First-principles data

## InGaZnO4 [P2/m], Tc on Ga's site, Ga and Zn ordered in rows, charge 0, spin 2, about Cs symmetry, nucleus: Tc with 5 O at 2.00 to 2.20 Å, part of the defect and with the most spin
HSE06 results
remark: transition-metal guests' couplings missed their lab check; the orbital term is left out, and may be large
smallest-magnitude principal value of the ⁹⁹Tc hyperfine tensor: -190 MHz
⁹⁹Tc principal hyperfine coupling constant of intermediate magnitude: -228 MHz
⁹⁹Tc principal hyperfine coupling constant of largest magnitude: -293 MHz
core-polarisation contribution to the ⁹⁹Tc Fermi contact term: -72.9 MHz

## cassiterite (SnO2), Tc_{Sn} center, charge +2, spin 1/2, about D2h symmetry, nucleus: Tc with 6 O at 1.89 to 1.93 Å, part of the defect and with the most spin
HSE06 results
remark: transition-metal guests' couplings missed their lab check; the orbital term is left out, and may be large
smallest-magnitude principal value of the ⁹⁹Tc hyperfine tensor: -118 MHz
⁹⁹Tc principal hyperfine coupling constant of intermediate magnitude: -168 MHz
⁹⁹Tc principal hyperfine coupling constant of largest magnitude: -553 MHz
core-polarisation contribution to the ⁹⁹Tc Fermi contact term: -88.2 MHz